DFT results

formula, symmetry, theory, electron effective mass [m_e]
RbNaGa2H8, R-3, DFT (r2SCAN), 0.67
C14H10N2O4S, P-1, r2SCAN+rVV10, 29.00